Simulation summary

[r2SCAN meta-GGA] ordered SrSi0.25Ge0.75 [Pmm2], substitutional zinc impurity at the germanium site (site 3 of 3), 1 in 12: DOS within ~0.4 eV of E_F = 0.310 states/eV per atom
[SOGGA11] AgCu19 [P-1], neutral copper vacancy defect (site 3 of 10), 40-atom cell: DOS within ~0.4 eV of E_F = 0.305 states/eV per atom
[DFT (PBEsol)] Zr5Ru [P4/mmm]: DOS within ~0.4 eV of E_F = 1.105 states/eV per atom
[r2SCAN+SOC] Hf2Nb2VC5 [R3m], substitutional molybdenum impurity at the vanadium site, 1 in 4: DOS within ~0.4 eV of E_F = 0.297 states/eV per atom
[r2SCAN meta-GGA] MgV2Pd9 [P4/mmm]: DOS within ~0.4 eV of E_F = 0.856 states/eV per atom, near-E_F spin polarization = 36.34 %, highest spin moment of any atom = 1.500 Bohr magnetons
[r2SCAN meta-GGA] NiAgS4 [P2/c], neutral sulfur vacancy defect (site 2 of 2), 24-atom cell: DOS within ~0.4 eV of E_F = 0.453 states/eV per atom
[r2SCAN+SOC] TaW [P-1], neutral N interstitial, 32-atom cell: DOS within ~0.4 eV of E_F = 0.583 states/eV per atom
[SG4] ScAuIn5 [P4/mmm], substitutional mercury impurity at the indium site (11-fold site), 1 in 20: DOS within ~0.4 eV of E_F = 0.452 states/eV per atom
[DFT (PBEsol)] La3In4Ge [I4/mcm], substitutional antimony impurity at the germanium site, 1 in 4: DOS within ~0.4 eV of E_F = 0.630 states/eV per atom
[r2SCAN meta-GGA] Ba2TaO4 [I4/mmm]: DOS within ~0.4 eV of E_F = 0.329 states/eV per atom
[AM05] Rh3CuAl2 [P4/mmm], neutral Rh vacancy (14-fold site), 24-atom cell: DOS within ~0.4 eV of E_F = 0.529 states/eV per atom
[DFT (PBEsol)] Ti5Cu3Al2 [P3m1], neutral Al vacancy (site 1 of 2), 40-atom cell: DOS within ~0.4 eV of E_F = 0.923 states/eV per atom
[r2SCAN meta-GGA] C49 HfSi2 [Cmcm], Pb substituting for Si (next to 4 Hf and 4 Si), 5% Pb: DOS within ~0.4 eV of E_F = 0.256 states/eV per atom
[r2SCAN meta-GGA] Mg4Ag3 [R-3], neutral magnesium vacancy defect (next to 7 Ag and 7 Mg), 28-atom cell: DOS within ~0.4 eV of E_F = 0.305 states/eV per atom
[DFT (PBEsol)] ScAl2 [P63/mmc]: DOS within ~0.4 eV of E_F = 0.602 states/eV per atom
[DFT-LDA] δ-Sb2Te, substitutional indium impurity at the antimony site (site 2 of 3), 1 in 24: DOS within ~0.4 eV of E_F = 0.208 states/eV per atom
[SOGGA] Fe3Ni [I4/mmm], substitutional gold impurity at the iron site (site 1 of 2), 1 in 27: DOS within ~0.4 eV of E_F = 1.197 states/eV per atom, near-E_F spin polarization = -21.96 %, net magnetic moment of the simulation cell (spin only) = 69.41 Bohr magnetons, highest spin moment of any atom = 2.496 Bohr magnetons
[rMS-RPBEl] Hf3CSb [Cmcm]: DOS within ~0.4 eV of E_F = 0.406 states/eV per atom
[DFT (PBEsol)] Ta3V2CN4 [P-6m2]: DOS within ~0.4 eV of E_F = 0.410 states/eV per atom
[DFT (PBEsol)] Zr2Co [I4/mcm]: DOS within ~0.4 eV of E_F = 1.186 states/eV per atom
[optB88-vdW] SrAu2ZnSn [I-4m2]: DOS within ~0.4 eV of E_F = 0.455 states/eV per atom
[HSEsol] LaAuIn5 [P4/mmm], substitutional cadmium impurity at the indium site (12-fold site), 1 in 20: DOS within ~0.4 eV of E_F = 0.365 states/eV per atom
[r2SCAN meta-GGA] Sc2ZrPd [P4/mmm]: DOS within ~0.4 eV of E_F = 1.009 states/eV per atom
[r2SCAN+D3(BJ)] VNi2Te3 [P21/m], neutral vanadium interstitial, 24-atom cell: DOS within ~0.4 eV of E_F = 0.631 states/eV per atom, near-E_F spin polarization = 43.20 %, net magnetic moment of the simulation cell (spin only) = 3.824 Bohr magnetons, highest spin moment of any atom = 1.979 Bohr magnetons